First-principles data

At the DFT (PBEsol) level, MnCoNi3 [Cm] shows a DOS within ~0.4 eV of EF of 1.372 states/eV per atom, a spin polarisation of the electronic states near the Fermi level of -13.47 %, a G_VRH of 99.39 GPa, a VRH-averaged elastic modulus E of 254.1 GPa, a highest phonon frequency at q = 0 for the cell used in the calculation of 276.6 cm⁻¹ and a maximum spin magnetic moment on a single atom of 2.922 μB. According to rVV10, monoclinic Hf2 Pt1 Se8 Sn1 [P2/m, #10] has a DOS within ~0.4 eV of EF of 0.284 states/eV per atom. According to PET-OMat-S+D3(BJ) (machine-learned potential), In5GaSe6 [Cm] has an incompressibility of 26 GPa. At the HISS level, tetragonal Au2 Cd1 Se4 Sn1 [I-42m, #121] shows an average volume per atom of 27 A^3/atom. At the SevenNet-0 (machine-learned potential) level, rhombohedral La2 O6 Pb1 Ti1 [R-3, #148] shows a G_VRH of 36.16 GPa, a VRH-averaged elastic modulus E of 96.52 GPa, a single-crystal elastic constant C11 of 194.3 GPa, a single-crystal elastic constant C12 of 104.9 GPa, a single-crystal elastic constant C13 of 44.46 GPa and a single-crystal elastic constant C33 of 135.5 GPa. According to HSE06 hybrid DFT, tetragonal Ge1 Mg1 S4 Zn1 [I-4, #82] (in the unit cell of CdZnGeS4) has a calculated band gap of 3.5 eV. According to optB88-vdW, monoclinic Au1 In1 Zr4 [P2/m, #10] has a DOS within ~0.4 eV of EF of 0.966 states/eV per atom. At the HSE06 hybrid DFT level, Sn2Ge3Si3 [Cm] shows a hole effective mass (harmonic mean over directions) of 0.121 m_e and a mixing enthalpy with respect to Cm Ge5Si3 and Cm Sn5Si3 of 16.27 meV per atom.